Calculations on Ba2 Ge1 Zn2 (C2/c, no. 15) with r²SCAN (remark: doubtful: the cells may differ in a second way, such as a distortion that only some of them made, so their differences needn't come from the stated change) yield a mean distance from the Ge site to its 4 nearest neighbours of 2.642 Å.

Calculations on Ag1 Au1 Ge1 O2 (C2/c, no. 15) with r²SCAN yield a mean distance from the Ge site to its 4 nearest neighbours of 2.087 Å.

Calculations on germanium diselenide (GeSe2) (P21/c, no. 14) with HSE06+D3 yield a mean distance from the Ge site to its 4 nearest neighbours of 2.364 Å.

Calculations on GeSi4C5 (Cm) with r²SCAN yield a mean distance from the Ge site to its 4 nearest neighbours of 1.964 Å.